Computed values

| crystal | symmetry | method | remark | result |
|---|---|---|---|---|
| orthorhombic RhCu3 | Cmmm | HSE | - | DOS near E_F (about ±0.2 eV) 0.511 states/eV per atom; mean carrier speed at the Fermi energy 5.148 10⁵ m/s |
| cubic Ba2MgCrO6 | Fm-3m | LDA | doubtful: it includes the strain energy of another functional's geometry | ΔE_f -2.91 eV per atom |